Simulation summary

crystal  case  method  remark  E_vac − EF [eV]
Nb1 S1 Se1  freestanding sheet  PBEsol  doubtful  5.9
iron(II) iodide (FeI2)  freestanding sheet  PW91  -  5.0
Nb2 Pd1 Te6  freestanding sheet, -1.5% equibiaxial in-plane strain  PBEsol  -  4.6
FeSe  sheet  PBE  doubtful  4.4